Task: estimate the r2SCAN-D4//ωB97X-D3(BJ) result for the PH2 + H⁺ + 2e⁻ channel in the electron ionization of gas-phase PH3 (remark: not checked against measurements).
Answer: thermochemical threshold energy at 0 K 16.96 eV

Q: What does r2SCAN-D4//ωB97X-D3(BJ) give for the gas-phase dissociative electron attachment e⁻ + TiCpH2 → TiH2⁻ + Cp (remark: not checked against measurements; a ground state's spin is unsure)?
A: The thermochemical threshold energy at 0 K is 3.34 eV.

Task: estimate the ωB97M-V//ωB97X-D3(BJ) result for the gas-phase dissociative ionization e⁻ + IrCp(SMe2) → IrCp⁺ + Me2S + 2 e⁻ (remark: not checked against measurements; a ground state's spin is unsure).
Answer: thermochemical threshold energy at 0 K 8.40 eV

Task: estimate the r2SCAN-D4//ωB97X-D3(BJ) result for the fragmentation of an isolated MoCl(CO)2 molecule into MoCl(CO)⁻ and CO upon electron attachment (remark: not checked against measurements; a ground state's spin is unsure).
Answer: thermochemical threshold energy at 0 K 0.05 eV

Q: What does ωB97M-V//ωB97X-D3(BJ) give for the gas-phase dissociative electron attachment e⁻ + ZnH(NH2) → ZnH + NH2⁻ (remark: not checked against measurements)?
A: The thermochemical threshold energy at 0 K is 2.96 eV.

Q: What does PBE0-D3(BJ)//ωB97X-D3(BJ) give for the gas-phase ion-pair formation e⁻ + MoCl3(NCMe) → MoCl2(NCMe)⁺ (rearranged) + Cl⁻ + e⁻ (NCMe: acetonitrile) (remark: not checked against measurements)?
A: The thermochemical threshold energy at 0 K is 6.94 eV.

Task: estimate the ωB97M-V//ωB97X-D3(BJ) result for formation of the SiH3⁺ fragment ion via e⁻ + Bi(SiH3) → Bi + SiH3⁺ + 2e⁻ in the gas phase (remark: not checked against measurements).
Answer: thermochemical threshold energy at 0 K 10.04 eV

Task: estimate the r2SCAN-D4//ωB97X-D3(BJ) result for the gas-phase dissociative electron attachment e⁻ + Si(CH2tBu)Cl3 → SiCl3⁻ + CH2tBu (remark: not checked against measurements).
Answer: thermochemical threshold energy at 0 K 0.80 eV

Q: What does ωB97M-V//ωB97X-D3(BJ) give for the reaction CrO2Br(g) + e⁻ → CrO2(g) + Br⁻(g) (remark: not checked against measurements)?
A: The thermochemical threshold energy at 0 K is -0.47 eV.

Task: estimate the r2SCAN-D4//ωB97X-D3(BJ) result for the gas-phase reaction e + SnHCl2 → SnHCl⁺ + Cl + 2e with rearrangement of the fragment ion (remark: not checked against measurements).
Answer: thermochemical threshold energy at 0 K 11.25 eV

Q: What does r2SCAN-D4//ωB97X-D3(BJ) give for the gas-phase dissociative electron attachment e⁻ + Mg(SiH3)2 → Mg(SiH3) + SiH3⁻ (remark: not checked against measurements)?
A: The thermochemical threshold energy at 0 K is 1.04 eV.

Q: What does PBE0-D3(BJ)//ωB97X-D3(BJ) give for the gas-phase dissociative ionization e⁻ + CF3CH=CHF → CF3CHCH + F⁺ + 2 e⁻ (parent molecule: (E)-1,3,3,3-tetrafluoropropene)?
A: The thermochemical threshold energy at 0 K is 22.70 eV.

Q: What does r2SCAN-D4//ωB97X-D3(BJ) give for the gas-phase dissociative electron attachment e⁻ + (SiMe2OMe)2O → CH3OSi(CH3)OSi(CH3)2OCH3 + CH3⁻ (parent molecule: 1,3-dimethoxytetramethyldisiloxane) (remark: not checked against measurements)?
A: The thermochemical threshold energy at 0 K is 3.86 eV.

Q: What does PBE0-D3(BJ)//ωB97X-D3(BJ) give for the gas-phase dissociative electron attachment e⁻ + InMe(hfac) → InMe + hfac⁻ (hfac: hexafluoroacetylacetonato) (remark: not checked against measurements)?
A: The thermochemical threshold energy at 0 K is -1.26 eV.

Q: What does PBE0-D3(BJ)//ωB97X-D3(BJ) give for the electron-induced ion-pair dissociation of gaseous AuCl(PH3) into PH3⁺ and AuCl⁻ (remark: not checked against measurements)?
A: The thermochemical threshold energy at 0 K is 10.05 eV.

Q: What does ωB97M-V//ωB97X-D3(BJ) give for fragmentation of a free TaO molecule into the Ta⁻ anion and atomic oxygen upon electron capture (remark: not checked against measurements; includes a large, rough spin-orbit shift; an atom's spin-orbit lowering may be too small)?
A: The thermochemical threshold energy at 0 K is 7.90 eV.

Task: estimate the ωB97M-V//ωB97X-D3(BJ) result for the gas-phase dissociative ionization e⁻ + HfCl3(OEt) → HfCl3⁺ + OEt + 2 e⁻ (remark: not checked against measurements; a structure keeps a stray imaginary mode).
Answer: thermochemical threshold energy at 0 K 13.12 eV

Task: estimate the PBE0-D3(BJ)//ωB97X-D3(BJ) result for the gas-phase dissociative ionization e⁻ + Ru(OAc)3 → Ru(OAc)2 + OAc⁺ (rearranged) + 2 e⁻ (remark: not checked against measurements).
Answer: thermochemical threshold energy at 0 K 11.02 eV

Q: What does B2GP-PLYP-D3(BJ)//ωB97X-D3(BJ) give for ion-pair production in the gas phase (e + MoCl(CO)3 → Mo(CO)3⁺ + Cl⁻ + e) (remark: not checked against measurements)?
A: The thermochemical threshold energy at 0 K is 8.26 eV.

Task: estimate the r2SCAN-D4//ωB97X-D3(BJ) result for the gas-phase dissociative electron attachment e⁻ + MoCp(allyl) → MoCp + allyl⁻ (remark: not checked against measurements; a ground state's spin is unsure).
Answer: thermochemical threshold energy at 0 K 3.09 eV

Q: What does B2GP-PLYP-D3(BJ)//ωB97X-D3(BJ) give for the gas-phase dissociative electron attachment e⁻ + IrCl(CO)2 → Ir(CO)2 + Cl⁻ (remark: not checked against measurements)?
A: The thermochemical threshold energy at 0 K is 0.47 eV.

Q: What does CCSD(T)//ωB97X-D3(BJ) give for OH⁻ formation from gaseous B2(OH)4 by electron-induced ion-pair dissociation, leaving HOBB(OH)2⁺ (parent molecule: tetrahydroxydiboron) (remark: not checked against measurements; a structure keeps a stray imaginary mode)?
A: The thermochemical threshold energy at 0 K is 10.70 eV.

Task: estimate the PBE0-D3(BJ)//ωB97X-D3(BJ) result for the gas-phase ion-pair formation e⁻ + Si2H5(NiPr2) → SiH3SiH2NCH(CH3)2⁺ (rearranged) + iPr⁻ + e⁻ (parent molecule: (diisopropylamino)disilane) (remark: not checked against measurements).
Answer: thermochemical threshold energy at 0 K 8.29 eV

Task: estimate the r2SCAN-D4//ωB97X-D3(BJ) result for the gas-phase dissociative electron attachment e⁻ + GeH3(OSiMe3) → GeH2(OSiMe3) + H⁻ (remark: not checked against measurements).
Answer: thermochemical threshold energy at 0 K 2.71 eV

Q: What does CCSD(T)//ωB97X-D3(BJ) give for the AsHCl + H⁺ + 2e⁻ channel in the electron ionization of gas-phase AsH2Cl (remark: not checked against measurements)?
A: The thermochemical threshold energy at 0 K is 16.55 eV.

Task: estimate the r2SCAN-D4//ωB97X-D3(BJ) result for the gas-phase dissociative ionization e⁻ + Zn(allyl)Cl → ZnCl + allyl⁺ + 2 e⁻ (remark: not checked against measurements).
Answer: thermochemical threshold energy at 0 K 10.54 eV

Q: What does r2SCAN-D4//ωB97X-D3(BJ) give for the TaF + O⁺ + 2e⁻ channel in the electron ionization of gas-phase TaOF (remark: not checked against measurements)?
A: The thermochemical threshold energy at 0 K is 21.97 eV.

Task: estimate the CCSD(T)//ωB97X-D3(BJ) result for the gas-phase EI fragmentation pathway LaBr2(NH2) + e⁻ → [LaBr2]⁺ + NH2 + 2e⁻ (remark: not checked against measurements).
Answer: thermochemical threshold energy at 0 K 10.23 eV

Task: estimate the r2SCAN-D4//ωB97X-D3(BJ) result for the gas-phase EI fragmentation pathway Ru(NH2)3 + e⁻ → [Ru(NH2)2]⁺ + NH2 + 2e⁻ (remark: not checked against measurements).
Answer: thermochemical threshold energy at 0 K 10.55 eV

Q: What does r2SCAN-D4//ωB97X-D3(BJ) give for the gas-phase dissociative electron attachment e⁻ + Ru(CO)2(PF3) → Ru(CO)2⁻ + PF3 (remark: not checked against measurements)?
A: The thermochemical threshold energy at 0 K is 0.23 eV.

Task: estimate the CCSD(T)//ωB97X-D3(BJ) result for the gas-phase EI fragmentation pathway La(OH)2 + e⁻ → [La(OH)]⁺ + OH + 2e⁻ (remark: not checked against measurements).
Answer: thermochemical threshold energy at 0 K 10.62 eV

Q: What does PBE0-D3(BJ)//ωB97X-D3(BJ) give for the gas-phase dissociative ionization e⁻ + InMe(SH) → InMe + SH⁺ + 2 e⁻ (remark: not checked against measurements)?
A: The thermochemical threshold energy at 0 K is 12.26 eV.